DFT results

A C atom (in C12H14Hf; bonded to 3 H and C; one of 2 alike) of the adsorbed product of the step O-Hf(MeCp)2(OMe)* + H → O-Hf(MeCp)2* + MeOH (earlier: Hf(MeCp)2Me(OMe) binds at O-H and loses Me as CH4) on low-cristobalite SiO₂ (101) facet terminated by single silanols at 4.9/nm² (surface concentration Γ = 0.61 nm⁻²) was studied in r2SCAN+rVV10 (remark: the product may have lower forms), where its bond length C-H equals 1.09 Å, its bond length C-C equals 1.50 Å and its height above the adsorbate-free surface's top heavy atom equals 1.6 Å.
A Ga atom (bonded to 4 O at 1.79 to 1.88 Å) in amorphous InGaZnO4 (cooled at 3 K/ps) (defect-free, quenched sample 7) was studied in DFT-r2SCAN (remark: such values missed their lab check; a learned potential made the glass), where its quadrupole coupling C_Q of ⁷¹Ga equals -17.7 MHz and its field-gradient asymmetry η equals 0.86.